HSE06 predicts that CsLaS2 in P63/mmc has a mean electron mass of 0.58 electron masses. N12 gives MnPtNi2N in P4/mmm (spins parallel) a density of states within about 0.4 eV of the Fermi level of 0.968 states/eV per atom, a spin polarisation near the Fermi level of 3.40 % and a largest spin moment on one atom of 2.730 μB. SevenNet-l3i5 (machine-learned potential) gives hexagonal LaAuGa in No. 194 an energy of formation of -0.79 eV per atom. PBEsol gives rhombohedral Hf2MnNi3 in No. 166 (parallel magnetic moments) a volume of 13.5 Å³ per atom. HSE06 gives orthorhombic ordered InAs0.25Sb0.75 in No. 42 a calculated band gap of 0.22 eV. SevenNet-l3i5 (machine-learned potential) gives tetragonal ThRhAs in No. 111 a highest zone-centre vibration of the computed cell of 211.0 cm⁻¹ and an energy relative to the F-43m order of 367.8 meV/atom. HSE06+D3(BJ) gives monoclinic NbWSe4 in No. 6 a density of states within about 0.2 eV of the Fermi level of 0.306 states/eV per atom. PET-OMat-S (machine-learned potential) gives rhombohedral Mn2SbBi in No. 166 (at the lattice parameters of Sc2SbBi) a bulk modulus of 29 GPa.